First-principles data

r2SCAN-D4/SMD//B3LYP-D4 predicts that aqueous-phase oxidation of the Ge-Ge bond of Ge(GeH3)3-GeH3 (Ge cluster model) by PAA + HF (microsolvated by 3 additional waters, 1 M etchant with its components preassociated, oxidation in a single step) (remark: this method missed its lab check) has a G_rel of the reactant complex (RC) at 25 °C, with the infinitely separated reactants set to zero of 20.6 kJ mol⁻¹, a Gibbs free energy of activation from the separated reactants, 2 × Ge–O formed, Ge–Ge and O–O broken, T = 25 °C of 98.8 kJ mol⁻¹ and a Gibbs free energy of the product complex relative to the separated reactants at 25 °C of -315.5 kJ mol⁻¹. r2SCAN-D4/SMD//B3LYP-D4 predicts that the aqueous cleavage of the Ge-Ge bond of Ge(OGeH3)2(GeH3)-GeH3 (a cluster model of germanium under its native oxide) by OH⁻ (3 further explicit waters, etchant at 1 mol/L, associative path) (remark: this method missed its lab check) has a G_rel of the reactant complex (RC) at 25 °C, with the infinitely separated reactants set to zero of 29.7 kJ mol⁻¹, a G(TS1) − G(separated reactants) for Ge–O formation at 25 °C of 37.8 kJ mol⁻¹, a free energy of intermediate 1 (adduct) at 25 °C with respect to the separated reactants of 24.9 kJ mol⁻¹, a Gibbs free energy ΔG at 25 °C of the second transition state, in which the Ge–Ge bond breaks, referenced to infinitely separated reactants of 57.4 kJ mol⁻¹, a Gibbs free energy change at 25 °C from the separated reactants to the second intermediate, with the bond broken and a new group bonded to the central atom of 45.4 kJ mol⁻¹ and a free energy of the third activated complex (H transfer) relative to the sum of the individual reactant free energies at 25 °C of 56.6 kJ mol⁻¹.